DFT results

[PBEsol+DMFT] cubic MgTi2Ir [Fm-3m], in the MgSc2Ir lattice: largest persistent d-electron local moment in the paramagnet = 0.363 μB, largest equal-time local magnetic moment of any d shell = 1.716 μB, ratio of the quasiparticle effective mass to the band mass = 1.332
[PBEsol+DMFT] tetragonal Ni7Al [I4/mmm], (100) plane strained biaxially by +1.5%: largest persistent d-electron local moment in the paramagnet = 0.288 μB, largest equal-time local magnetic moment of any d shell = 1.042 μB, ratio of the quasiparticle effective mass to the band mass = 1.985
[PBEsol+DMFT] Ti3MoWAl [I4/mmm]: largest persistent d-electron local moment in the paramagnet = 0.135 μB, largest equal-time local magnetic moment of any d shell = 1.759 μB, ratio of the quasiparticle effective mass to the band mass = 1.107
[PBEsol+DMFT] 2H-molybdenum ditelluride [P6_3/mmc], (0001) plane strained biaxially by -1%: largest persistent d-electron local moment in the paramagnet = 0.000 μB, largest equal-time local magnetic moment of any d shell = 1.780 μB
[PBEsol+DMFT] γ′-Ni3Ga: largest persistent d-electron local moment in the paramagnet = 0.166 μB, largest equal-time local magnetic moment of any d shell = 1.012 μB, ratio of the quasiparticle effective mass to the band mass = 1.717
[PBEsol+DMFT] tetragonal FeCoNi2 [P4/mmm], under biaxial strain of +2% in the (001) plane, other dimensions fixed: largest persistent d-electron local moment in the paramagnet = 2.479 μB, largest equal-time local magnetic moment of any d shell = 2.725 μB
[PBEsol+DMFT] tetragonal MgNbRh2 [P4/mmm]: largest persistent d-electron local moment in the paramagnet = 0.165 μB, largest equal-time local magnetic moment of any d shell = 1.724 μB, ratio of the quasiparticle effective mass to the band mass = 1.143
[PBEsol+DMFT] tetragonal NbPt [P4/nmm], in the WPt lattice: largest persistent d-electron local moment in the paramagnet = 0.105 μB, largest equal-time local magnetic moment of any d shell = 1.718 μB, ratio of the quasiparticle effective mass to the band mass = 1.059
[PBEsol+DMFT] tetragonal Y3Fe2In [P4/mmm]: largest persistent d-electron local moment in the paramagnet = 1.371 μB, largest equal-time local magnetic moment of any d shell = 2.113 μB, ratio of the quasiparticle effective mass to the band mass = 2.468
[PBEsol+DMFT] L10 IrMn [P4/mmm], +2.25% [001] uniaxial strain: largest persistent d-electron local moment in the paramagnet = 3.045 μB, largest equal-time local magnetic moment of any d shell = 3.352 μB
[PBEsol+DMFT] tetragonal KCo2P2 [I4/mmm]: largest persistent d-electron local moment in the paramagnet = 0.106 μB, largest equal-time local magnetic moment of any d shell = 1.394 μB, ratio of the quasiparticle effective mass to the band mass = 1.218
[PBEsol+DMFT] MnO [Cmc21], -3% biaxial strain in the (001) plane: largest persistent d-electron local moment in the paramagnet = 4.804 μB, largest equal-time local magnetic moment of any d shell = 4.823 μB